r²SCAN predicts that solute Rh atoms in TiB<sub>2</sub> (P6/mmm) (chemical potentials bounded by the elemental phases or spontaneous vacancy formation, competing compounds not considered) (remark: this method missed its lab check; may not be converged with the cell's size; this route is in doubt) has an equilibrium activation energy of diffusion by Ti vacancies, from its most stable site (Ti-rich) of 10.54 eV and an equilibrium activation energy of diffusion by Ti vacancies, from its most stable site (B-rich) of 6.62 eV.

RPBE on r²SCAN geometries gives dissolved Hf in TiSi (Pnma) (rich limits set by the pure elements or spontaneous vacancies, ignoring other compounds) (remark: the same calculation in r2SCAN missed its lab check) an equilibrium activation energy of diffusion by Ti vacancies, from its most stable site (Ti-rich) of 6.30 eV and an equilibrium activation energy of diffusion by Ti vacancies, from its most stable site (Si-rich) of 4.83 eV.

r²SCAN gives solute Ge atoms in Ti<sub>5</sub>Si<sub>3</sub> (P6<sub>3</sub>/mcm) (chemical potentials bounded by the elemental phases or spontaneous vacancy formation, competing compounds not considered) (remark: this method missed its lab check; this route is in doubt) an equilibrium activation energy of diffusion by Ti vacancies, from its most stable site (Ti-rich) of 9.35 eV and an equilibrium activation energy of diffusion by Ti vacancies, from its most stable site (Si-rich) of 4.82 eV.

optB86b-vdW on r²SCAN geometries predicts that solute Y atoms in TiSi<sub>2</sub> (Cmcm) (chemical potentials bounded by the elemental phases or spontaneous vacancy formation, competing compounds not considered) (remark: the same calculation in r2SCAN missed its lab check; this route is in doubt) has an equilibrium activation energy of diffusion by Ti vacancies, from its most stable site (Ti-rich) of 8.14 eV and an equilibrium activation energy of diffusion by Ti vacancies, from its most stable site (Si-rich) of 6.45 eV.

r²SCAN predicts that solute La atoms in Ti<sub>2</sub>N (P4<sub>2</sub>/mnm) (chemical potentials bounded by the elemental phases or spontaneous vacancy formation, competing compounds not considered) (remark: this method missed its lab check; this route is in doubt) has an equilibrium activation energy of diffusion by Ti vacancies, from its most stable site (Ti-rich) of 5.53 eV and an equilibrium activation energy of diffusion by Ti vacancies, from its most stable site (N-rich) of 3.33 eV.